{"compound": "Sr₂IrPt₃Sn₄", "space_group": "P4̄m2, No. 115", "method": "r2SCAN", "computed energy gap [eV]": 0.00}
{"compound": "BiHgO₂Br", "space_group": "P2₁/m, No. 11", "method": "r²SCAN+rVV10", "computed energy gap [eV]": 1.99}
{"compound": "HgSc(CO3)2", "space_group": "P-1", "method": "HSE06", "computed energy gap [eV]": 3.72}
{"compound": "Ba₄Sb₂SiS₁₁", "space_group": "Cmc2₁, No. 36", "method": "r²SCAN+rVV10", "computed energy gap [eV]": 1.80}
{"compound": "YbBr2", "space_group": "Pbca", "method": "r²SCAN+rVV10", "computed energy gap [eV]": 1.09}
{"compound": "Pd₃Te₂Se₂", "space_group": "C2/m, No. 12", "method": "HSE06", "computed energy gap [eV]": 0.00}
{"compound": "Ba2CuIrO6", "space_group": "I4/mmm", "method": "r2SCAN", "computed energy gap [eV]": 0.47}
{"compound": "Ca₂AgO₃", "space_group": "C2/m, No. 12", "method": "HSE06", "computed energy gap [eV]": 1.39}
{"compound": "Ca2ScHfAs4", "space_group": "P2/m", "method": "r2SCAN", "computed energy gap [eV]": 0.00}
{"compound": "C₄H₄CuO₆", "space_group": "P2₁2₁2, No. 18", "method": "r²SCAN+rVV10", "computed energy gap [eV]": 1.32}
{"compound": "Sc₂Ni₂Rh₄B", "space_group": "I4/mmm, No. 139", "method": "r2SCAN", "computed energy gap [eV]": 0.00}
{"compound": "Ca₅Ge₂Te₂", "space_group": "Cmce, No. 64", "method": "HSE06", "computed energy gap [eV]": 1.51}
{"compound": "CsMg₄BiSb₂", "space_group": "P4/mmm, No. 123", "method": "HSE06", "computed energy gap [eV]": 1.17}
{"compound": "C₃H₇ClN₈", "space_group": "P1̄, No. 2", "method": "HSE06", "computed energy gap [eV]": 5.25}
{"compound": "Y₂FeGe₂", "space_group": "C2/m, No. 12", "method": "HSE06", "computed energy gap [eV]": 0.00}
{"compound": "Cs₉Fe₂Se₇", "space_group": "P2₁3, No. 198", "method": "r²SCAN+rVV10", "computed energy gap [eV]": 1.33}